Computed values

PtHfGe in P$\bar{6}$2m, (10$\bar{1}$0) surface, t$_{film}$ = 11.6 Å / HISS / electronic density of states near the Fermi level (within about 0.2 eV): 0.469 states/eV per atom
ZnSr$_2$Ba$_2$, (001) thin film, approximately 13 Å thick, indexed in the ordered unit cell, with La on the outermost Sr sites / HSE12s / electronic density of states near the Fermi level (within about 0.2 eV): 1.737 states/eV per atom
VMoSi in P-62m / HSE06 / electronic density of states near the Fermi level (within about 0.2 eV): 0.262 states/eV per atom
PtCuSb in F$\bar{4}$3m / AM05 / electronic density of states near the Fermi level (within about 0.2 eV): 0.461 states/eV per atom / ⟨v$_F$⟩: 8.798 10⁵ m/s
Zn$_4$AgAu$_5$ in P4/mmm / LDA / electronic density of states near the Fermi level (within about 0.2 eV): 0.246 states/eV per atom
Al$_4$AgNi$_3$ in P4/mmm / r²SCAN+rVV10 / electronic density of states near the Fermi level (within about 0.2 eV): 0.315 states/eV per atom
Zr$_3$O$_2$ in R$\bar{3}$c, (10$\bar{1}$1) surface, t$_{film}$ = 13.8 Å / r²SCAN+D3(BJ) / electronic density of states near the Fermi level (within about 0.2 eV): 0.439 states/eV per atom
Cu$_2$BaSi in Pmmn / GAM / electronic density of states near the Fermi level (within about 0.2 eV): 0.395 states/eV per atom
TaTi$_2$Ge in P4/mmm, (110) surface, t$_{film}$ = 9.4 Å / r²SCAN+SOC / electronic density of states near the Fermi level (within about 0.2 eV): 0.916 states/eV per atom
ScTa4Fe5 in P4/mmm / WC / electronic density of states near the Fermi level (within about 0.2 eV): 0.702 states/eV per atom / electron spin polarization in an energy window around E$_F$: 67.83 % / largest atomic spin magnetic moment: 1.177 Bohr magnetons
TiZrMg$_2$ in P4mm, (110) surface, t$_{film}$ = 8.4 Å / r2SCAN / electronic density of states near the Fermi level (within about 0.2 eV): 1.018 states/eV per atom
CoFe$_6$ in I4/mmm, (001) surface, t$_{film}$ = 9.8 Å / PBEsol / electronic density of states near the Fermi level (within about 0.2 eV): 0.878 states/eV per atom / electron spin polarization in an energy window around E$_F$: -36.32 % / largest atomic spin magnetic moment: 2.925 Bohr magnetons
Sc2HfZn6 in P6/mmm, (10-10) surface, 12.9 Å film / r²SCAN+SOC / electronic density of states near the Fermi level (within about 0.2 eV): 0.822 states/eV per atom
Cu$_2$AgY$_3$ in P4/mmm, (110) surface, t$_{film}$ = 7.4 Å / N12 / electronic density of states near the Fermi level (within about 0.2 eV): 0.938 states/eV per atom
Mo$_5$Nb$_4$Ti in P4/mmm, (110) surface, t$_{film}$ = 6.8 Å / HSE06 (remark: doubtful) / electronic density of states near the Fermi level (within about 0.2 eV): 0.758 states/eV per atom
Ta3V2Mo3 in Immm / vdW-DF3-opt1 / electronic density of states near the Fermi level (within about 0.2 eV): 0.851 states/eV per atom
BiAu$_2$Pd$_2$ in P4/mbm / LDA / electronic density of states near the Fermi level (within about 0.2 eV): 0.480 states/eV per atom
mu-Ni$_7$Nb$_6$, (10$\bar{1}$1) surface, t$_{film}$ = 12.4 Å / HSE06 / electronic density of states near the Fermi level (within about 0.2 eV): 0.736 states/eV per atom
AlPdZr$_2$, (110) thin film, film thickness ~11 Å / LDA / electronic density of states near the Fermi level (within about 0.2 eV): 0.813 states/eV per atom
Ti2CrZn in P4/mmm, (110) surface, 4.3 Å film / HSE06 / electronic density of states near the Fermi level (within about 0.2 eV): 0.663 states/eV per atom
Zn$_3$AuCa in I4mm, (100) surface, t$_{film}$ = 6.1 Å / WC (remark: doubtful) / electronic density of states near the Fermi level (within about 0.2 eV): 0.466 states/eV per atom
Ta4VMo, (110) film, about 9 Å thick, with Cr for the outermost V / HSE06 / electronic density of states near the Fermi level (within about 0.2 eV): 0.719 states/eV per atom
InGeGaTe$_3$ in P3m1, (11$\bar{2}$0) surface, t$_{film}$ = 8.4 Å / r2SCAN / electronic density of states near the Fermi level (within about 0.2 eV): 0.210 states/eV per atom
AlGaIrCa in R3m, (11$\bar{2}$0) surface, t$_{film}$ = 17.1 Å / vdW-DF-cx / electronic density of states near the Fermi level (within about 0.2 eV): 0.535 states/eV per atom
NiCo in Pnma / HSE06 / electronic density of states near the Fermi level (within about 0.2 eV): 0.461 states/eV per atom / electron spin polarization in an energy window around E$_F$: -53.33 % / largest atomic spin magnetic moment: 2.144 Bohr magnetons; vs lab value: NiCo (Fm-3m): ordered moment = 1.8 μB (for Co, neutron diffraction)
TiAgZnIn in P4mm / PBEsol / electronic density of states near the Fermi level (within about 0.2 eV): 0.550 states/eV per atom / ⟨v$_F$⟩: 3.929 10⁵ m/s / modulus of rigidity (Hill average): 43.84 GPa / isotropic Young's modulus in the Voigt–Reuss–Hill (VRH) scheme: 115.9 GPa / elastic stiffness constant C$_{11}$: 158.3 GPa / elastic stiffness constant C$_{12}$: 77.32 GPa
Bi$_2$SnZr$_6$ in P$\bar{6}$2m / SOGGA / electronic density of states near the Fermi level (within about 0.2 eV): 0.453 states/eV per atom
Si3CSn2 in Cm / r²SCAN+SOC / electronic density of states near the Fermi level (within about 0.2 eV): 0.048 states/eV per atom
Mn$_2$NbTa$_3$, (110) thin film, ~9 Å slab cut parallel to the {110} planes of the cubic parent structure / vdW-DF3-opt1 / electronic density of states near the Fermi level (within about 0.2 eV): 1.079 states/eV per atom
Mn$_3$Ge in P6$_3$/mmc, (10$\bar{1}$1) surface, t$_{film}$ = 6.0 Å / PBEsol (remark: doubtful) / electronic density of states near the Fermi level (within about 0.2 eV): 0.974 states/eV per atom / electron spin polarization in an energy window around E$_F$: 27.82 % / largest atomic spin magnetic moment: 2.876 Bohr magnetons
TlInSe in C2/m, (100) surface, 21.6 Å film / r2SCAN / electronic density of states near the Fermi level (within about 0.2 eV): 0.102 states/eV per atom
Ir$_2$MoTi$_3$ in Cmmm, (010) surface, t$_{film}$ = 13.1 Å / r2SCAN / electronic density of states near the Fermi level (within about 0.2 eV): 0.740 states/eV per atom